With HSE06 on r²SCAN geometries, we obtain for an O atom (bonded to 1 Ga and 3 Zn; 2.26 Å from the defect) at an O vacancy (charge +2; the missing O was bonded to 1 In, 1 Ga and 2 Zn; nearest metals Ga at 2.0 Å, Zn at 2.1 Å, Zn at 2.2 Å, In at 2.4 Å and Ga at 3.5 Å) in non-crystalline InGaZnO4 (remark: such values missed their lab check; a learned potential made the glass) a NQCC C_Q for ¹⁷O of -3.22 MHz.